Calculated properties

Q: What does LDA give for Hf3NbC4 (space group Pmmm)?
A: The density of states N(E) averaged over approximately EF ± 0.2 eV is 0.218 states/eV per atom.

Task: estimate the r2SCAN+SOC result for ordered Zn0.5Hg0.5Te (space group P3m1) (+3% biaxial strain in the (11-20) plane, other dimensions held).
Answer: calculated electronic band gap 0.00 eV